First-principles data

Ba2TiReO6 in Fm-3m, on the lattice of Sr2TiReO6 / PBE / calculated energy gap: 0.00 eV